First-principles data

At the PBEsol on HSE06 geometries level, the N-N pair (N_{O}–N_{O}) in cubic yttrium(III) oxide (charge +3, spin 1/2, about C1 symmetry, nucleus: Y with 5 O at 2.13 to 2.29 Å and 1 N at 2.58 Å, 2.58 Å from the atom with the most spin) (remark: the isotropic part lacks core polarization) shows an isotropic ⁸⁹Y hyperfine coupling a of -10.2 MHz and an axial ⁸⁹Y hyperfine coupling b (A∥ = a + 2b) of -1.57 MHz.